Calculated properties

r2SCAN+rVV10 gives Ba2Au4SnBi3 (space group P-4m2) an average volume of barium atoms by Bader partitioning of 28.2 Å3, an average volume of gold atoms by Bader partitioning of 27.8 Å3, an average volume of tin atoms by Bader partitioning of 26.2 Å3 and an average volume of bismuth atoms by Bader partitioning of 28.4 Å3.
r²SCAN gives YRhGe (space group Cmcm) an average volume of yttrium atoms by Bader partitioning of 15.4 Å3, an average volume of rhodium atoms by Bader partitioning of 20.4 Å3 and an average volume of germanium atoms by Bader partitioning of 20.4 Å3.